According to DFT-HSE06, C on Si's site next to a vacancy of N in β-Si3N4 [P63/m] (charge 0, spin 1/2, on the N site with 3 Si at a mean 1.73 Å, about Cs symmetry, nucleus: Si with 4 N at 1.73 to 1.74 Å, 5.17 Å from the atom with the most spin, mean of 2 alike) has a ∫(ρ↑ − ρ↓) dV over the atom's Voronoi cell of 0.002 electrons, a s-orbital spin population in the atom's PAW sphere of 0.001 electrons and an integrated p spin density inside the atomic PAW sphere of 0.001 electrons.

At the r2SCAN on HSE06 geometries level, arsenic on a lattice site in diamond (C) (charge 0, spin 1/2, about C3v symmetry, nucleus: C with 4 C at 1.54 to 1.56 Å, 2.96 Å from the atom with the most spin, mean of 3 alike) (remark: the cell is far too small for this state) shows a ∫(ρ↑ − ρ↓) dV over the atom's Voronoi cell of 0.012 electrons.

At the r2SCAN on HSE06 geometries level, tellurium on a lattice site complexed with a vacancy in Si (charge +1, spin 1/2, about Cs symmetry, nucleus: Si with 4 Si at 2.35 to 2.36 Å, 5.9 Å from the atom with the most spin) shows a ∫(ρ↑ − ρ↓) dV over the atom's Voronoi cell of 0.015 electrons.

According to PBEsol on HSE06 geometries, indium-site hafnium complexed with the oxygen self-interstitial in GaInO4Zn [#10] (Ga and Zn ordered in rows, charge 0, spin 1/2, on the In site with 6 O at a mean 2.19 Å, about Cs symmetry, nucleus: Hf with 7 O at 2.08 to 2.19 Å, part of the defect, 2.08 Å from the atom with the most spin) (remark: this charge is never the stable one) has a ∫(ρ↑ − ρ↓) dV over the atom's Voronoi cell of -0.014 electrons.

At the DD-PBE0 on HSE06 geometries level, B on Si's site next to interstitial O in 4H-SiC [P63mc] (4H polytype, charge 0, spin 1/2, on the hexagonal site of Si, about C1 symmetry, nucleus: Si with 4 C at 1.86 to 1.91 Å, 1.86 Å from the atom with the most spin) shows a ∫(ρ↑ − ρ↓) dV over the atom's Voronoi cell of -0.001 electrons.

According to DFT-HSE06, silicon-site boron complexed with silicon-site germanium in alpha-quartz O2Si [#154] (charge 0, spin 1/2, about C1 symmetry, nucleus: Si with 4 O at 1.61 to 1.62 Å, 3.33 Å from the atom with the most spin) has a ∫(ρ↑ − ρ↓) dV over the atom's Voronoi cell of 0.000 electrons.

At the PBEsol on HSE06 geometries level, hafnium-site silicon in m-HfO2 (charge +1, spin 1/2, about C1 symmetry, nucleus: Hf with 7 O at 2.05 to 2.23 Å, 2.19 Å from the atom with the most spin) shows a ∫(ρ↑ − ρ↓) dV over the atom's Voronoi cell of -0.004 electrons.

At the r2SCAN on HSE06 geometries level, C on Si's site next to a vacancy of Si in zinc-blende SiGe [F-43m] (an ordered alloy, charge +1, spin 1/2, about Cs symmetry, nucleus: Si with 4 Ge at 2.40 to 2.42 Å, 6.33 Å from the atom with the most spin) (remark: sensitive to the k-mesh) shows a ∫(ρ↑ − ρ↓) dV over the atom's Voronoi cell of 0.029 electrons.

At the r2SCAN on HSE06 geometries level, tin-site gallium in tetragonal rutile O2Sn (charge +1, spin 1, about C2v symmetry, nucleus: Sn with 6 O at 2.06 to 2.07 Å, 4.68 Å from the atom with the most spin, mean of 2 alike) shows a ∫(ρ↑ − ρ↓) dV over the atom's Voronoi cell of -0.001 electrons.

According to DFT-HSE06, Cu on Si's site in Si2N2O [Cmc21] (charge -2, spin 1/2, about C1 symmetry, nucleus: Si with 1 O at 1.64 Å and 3 N at 1.65 to 1.74 Å, 2.93 Å from the atom with the most spin) has a ∫(ρ↑ − ρ↓) dV over the atom's Voronoi cell of 0.003 electrons and a d-projected spin magnetization within the atom's PAW sphere of 0.002 electrons.

According to r2SCAN on HSE06 geometries, gallium-site cobalt in monoclinic Ga2O3 (charge -1, spin 3/2, on the Ga site with 6 O at a mean 2.00 Å, about Cs symmetry, nucleus: O with 3 Ga at 1.84 to 2.03 Å and 1 Co at 2.09 Å, 2.09 Å from the atom with the most spin, mean of 3 alike) has a ∫(ρ↑ − ρ↓) dV over the atom's Voronoi cell of 0.040 electrons.

According to DFT-HSE06, interstitial H next to interstitial H in monoclinic ZrO2 [P21/c] (charge -1, spin 1/2, about C1 symmetry, nucleus: Zr with 7 O at 2.04 to 2.31 Å, 4.01 Å from the atom with the most spin) (remark: this charge is never the stable one) has a ∫(ρ↑ − ρ↓) dV over the atom's Voronoi cell of 0.022 electrons, a s-orbital spin population in the atom's PAW sphere of 0.002 electrons and a d-projected spin magnetization within the atom's PAW sphere of 0.017 electrons.

According to r2SCAN on HSE06 geometries, oxygen-site fluorine in HfO4Zr [#7] (polar orthorhombic phase, Hf and Zr in alternate (001) planes, charge 0, spin 1/2, on the O site with 1 Hf and 2 Zr at a mean 2.11 Å, about C1 symmetry, nucleus: Hf with 7 O at 2.06 to 2.23 Å, 3.38 Å from the atom with the most spin) has a ∫(ρ↑ − ρ↓) dV over the atom's Voronoi cell of 0.021 electrons.

At the DFT-HSE06 level, the gallium vacancy complexed with the nitrogen vacancy in GaN (charge +3, spin 3/2, about Cs symmetry, nucleus: Ga with 4 N at 1.93 to 1.94 Å, 1.94 Å from the atom with the most spin, mean of 2 alike, the lower in isotropic coupling's size of 2 such) (remark: a state with opposed spins is lower; the ground state is unsure) shows a ∫(ρ↑ − ρ↓) dV over the atom's Voronoi cell of -0.001 electrons, a s-orbital spin population in the atom's PAW sphere of -0.006 electrons, an integrated p spin density inside the atomic PAW sphere of -0.009 electrons and a d-projected spin magnetization within the atom's PAW sphere of 0.010 electrons.

At the DFT-HSE06 level, interstitial H in HfSiO4 [I41/amd] (charge 0, spin 1/2, about C2 symmetry, nucleus: Hf with 8 O at 2.11 to 2.26 Å, 3.23 Å from the atom with the most spin, mean of 2 alike) (remark: this charge is never the stable one) shows a ∫(ρ↑ − ρ↓) dV over the atom's Voronoi cell of 0.002 electrons and a d-projected spin magnetization within the atom's PAW sphere of 0.002 electrons.

At the DD-PBE0 on HSE06 geometries level, the oxygen vacancy in A-type La2O3 (charge -2, spin 1, on the O site with 4 La at a mean 2.39 Å, about C3v symmetry, nucleus: La with 6 O at 2.37 to 2.85 Å, 3.75 Å from the atom with the most spin, mean of 3 alike) shows a ∫(ρ↑ − ρ↓) dV over the atom's Voronoi cell of 0.175 electrons.

According to DD-PBE0 on HSE06 geometries, a vacancy of Zr in ZrSiO4 [I41/amd] (charge -3, spin 1/2, about Cs symmetry, nucleus: Si with 4 O at 1.60 to 1.69 Å, 1.69 Å from the atom with the most spin) (remark: this charge is never the stable one; the state is in doubt) has a ∫(ρ↑ − ρ↓) dV over the atom's Voronoi cell of -0.004 electrons.

According to PBEsol on HSE06 geometries, hydrogen at an interstitial site in GaP (charge 0, spin 1/2, about C3v symmetry, nucleus: P with 1 H at 1.50 Å and 4 Ga at 2.38 to 2.63 Å, 2.63 Å from the atom with the most spin) (remark: this charge is never the stable one) has a ∫(ρ↑ − ρ↓) dV over the atom's Voronoi cell of 0.090 electrons.

At the r2SCAN on HSE06 geometries level, N on O's site in alpha-quartz GeO2 [P3121] (charge 0, spin 1/2, about C1 symmetry, nucleus: N with 2 Ge at 1.82 to 1.83 Å, part of the defect and with the most spin) shows a ∫(ρ↑ − ρ↓) dV over the atom's Voronoi cell of 0.913 electrons.